HSEsol predicts that Cd3As2O8 (space group No. 2) has an isotropic aggregate V_S of 1.960 km s⁻¹ and a Debye temperature Θ_D from the average sound velocity of 271.5 K.
DFT (PBEsol) predicts that HfSnGe2O8 (space group No. 65) has an isotropic aggregate V_S of 3.882 km s⁻¹ and a Debye temperature Θ_D from the average sound velocity of 581.3 K.
DFT (PBEsol) gives ordered Mg0.5Cd0.5SnO3 (space group No. 6) an isotropic aggregate V_S of 2.583 km s⁻¹ and a Debye temperature Θ_D from the average sound velocity of 357.6 K.
PET-OMAD-S (machine-learned potential) predicts that MnFe (space group No. 123) has an isotropic aggregate V_S of 4.117 km s⁻¹ and a Debye temperature Θ_D from the average sound velocity of 631.2 K.
DFT (PBEsol) predicts that strontium diphosphate (space group No. 12) has an isotropic aggregate V_S of 2.717 km s⁻¹ and a Debye temperature Θ_D from the average sound velocity of 372.0 K.
DFT (PBEsol) predicts that ordered K1.5Na0.5ZnSe2 (space group No. 8) has an isotropic aggregate V_S of 1.615 km s⁻¹ and a Debye temperature Θ_D from the average sound velocity of 178.7 K.
PET-OMat-S (machine-learned potential) gives ordered Ta0.5Nb0.5V5 (space group No. 12) an isotropic aggregate V_S of 1.469 km s⁻¹ and a Debye temperature Θ_D from the average sound velocity of 205.4 K.
PET-OMAD-S (machine-learned potential) gives Nb6InBi (space group Pm-3) an isotropic aggregate V_S of 2.185 km s⁻¹ and a Debye temperature Θ_D from the average sound velocity of 277.0 K.